Simulation summary

crystal; symmetry; case; method; remark; result
slab model of the orthorhombic Pca21 ZrO₂ (001) surface (free-standing, 6 cation layers); -; polar axis c, 1×2 cell, with 2 × (OH⁻ added on the positive face and H⁺ added on the negative face), doped with 1 Sr for Zr and 1 O vacancy per 53 Å² cell, dopants in the outermost cation layer at the polarization's negative face; one-shot HSE06 on r2SCAN+rVV10 orbitals and geometries; not checked against measurements; energy to dissolve NaCl-structure SrO in the host and precipitate monoclinic ZrO₂ -1.521 eV per Sr
Ru(0001) (clean surface); -; ordered monolayer of the phosphonic acid C2H7O3P (R-PO(OH)2 → RPO3H* + ½ H2, R = ethyl), 3.97 molecules per nm², 1 per cell; optB88-vdW on rev-vdW-DF2 geometries; "this kind of calculation missed its lab check; such changes were mostly too negative; noisy by about 0.05 eV"; work function shift relative to the uncoated surface -2.52 eV
indium zinc oxide (amorphous, 1 In per 2 Zn); -; "O atom (neighbours Zn at 1.95 Å (which has 4 O), Zn at 1.96 Å (4 O), Zn at 2.06 Å (5 O), In at 2.08 Å (3 O); 4.86 Å from the defect) at an O vacancy holding one H (charge 0; as H on metal; the missing O was bonded to 3 Zn; nearest metals Zn at 1.6 Å, Zn at 1.7 Å, Zn at 2.8 Å, Zn at 3.1 Å and In at 3.2 Å)"; LAK on r2SCAN geometries; "a learned potential made the glass; this form is never the stable one in HSE06"; "l = 0 component of the spin population in the atom's PAW augmentation sphere 0.004 electrons; p component of the local spin magnetization in the PAW sphere 0.070 electrons"
Li interstitial in a-Ti₃₇Al₂₇C₃₆; -; relaxed from the largest voids, mean over sites; r2SCAN; "not checked against measurements; a learned potential made the glass"; insertion energy relative to bulk Li 0.17 eV
gas-phase dissociative electron attachment e⁻ + SiH3(OtBu) → SiH2(OtBu)⁻ + H; -; -; B2GP-PLYP-D3(BJ)//ωB97X-D3(BJ); not checked against measurements; thermochemical threshold at 0 K 2.72 eV
reaction 3 RhCl(PF3)2(g) + 11/2 SiH4(g) → Rh3Si4(s) + 6 PF3(g) + 3/2 SiCl2(g) + 11 H2(g); -; -; optB88-vdW//rev-vdW-DF2; this method missed its lab check, putting depositions too far uphill; "electronic energy of reaction -5.60 eV; ΔG at 200 °C with each gas at 1 bar -12.09 eV; ΔG at 300 °C with each gas at 1 bar -13.28 eV; ΔG at 400 °C with each gas at 1 bar -14.49 eV"
ordered inverse spinel Zn₂SnO₄; #91; Ag on the Sn site, in the growth that favours it most, with chemical potentials relative to the elements of 0 eV for Ag and -3.41 eV for Sn; r2SCAN with HSE06 band edges; "an unsure finite-size correction; not checked against measurements"; defect formation energy ΔH_D,q (q = -3, E_F = E_V) 11.72 eV
O₂ molecule at an interstitial site in amorphous InGaZnO with an In:Ga:Zn ratio of 3:1:2; -; at a site beside a void where it rests at charge 0 as a triplet O2 molecule, with O bonded to no metal, and O bonded to no metal; HSE06 (relaxed in HSE06); "a learned potential made the glass; not checked against measurements, and a related check on crystals missed; one site in one model; includes a lasting rearrangement of the glass"; effective electron correlation energy (U) 0.92 eV